We ran r2SCAN on BaTaNbO6 (Cm) (ε_[001] = -0.75%, uniaxial) and found that its longest Ba bond length in the first coordination shell is 2.692 Å and its average transverse strain is 0.121 %.
We ran GW (G₀W₀@r²SCAN) on chalcopyrite zinc tin nitride (P = 7.5 GPa) and found that its computed lowest direct bandgap is 1.118 eV.
When GaCu3 (Pm-3m) is calculated with r2SCAN, the mass density is 8.902 g/cm³, the ⟨dNN⟩ is 2.580 Å, the unit-cell parameter a is 3.648 Å and the average distance from the Ga site to its 12 nearest neighbors is 2.580 Å.
We ran PBEsol on Sr2H3Br (P-3m1) (remark: without LO-TO splitting) and found that its maximum zone-center phonon frequency (no LO-TO splitting) is 998 cm-1.
When SrFI (P4/nmm) (in the BaFI lattice) is calculated with r2SCAN (remark: doubtful: two programs disagree under PBEsol), the ⟨dNN⟩ is 2.894 Å.
When Ga3Al3P2Sb4 (P3m1) is calculated with LDA, the ΔHf is -0.14 eV/atom.
When Nb7Au (P4/mmm) is calculated with LDA, the mean density of states in a window of roughly ±0.2 eV centred on EF is 0.894 states/eV per atom.
When NbPtAg4 (F-43m) (on the lattice of NbPtCu4) is calculated with PBEsol, the min. optical phonon freq. at Γ (imag. as negative) is -77.38 cm-1.